Calculations on silver lanthanum molybdate [I4̄] with WC (remark: doubtful: it includes the strain energy of another functional's geometry) yield an E_form of -2.17 eV atom⁻¹. Calculations on Cu substituting for Pt (site 1 of 3) in Sr2Pt4Zn3Ga [C222] (1 in 12) with PET-OMat-S (machine-learned potential) yield a substitution energy of 1.15 eV.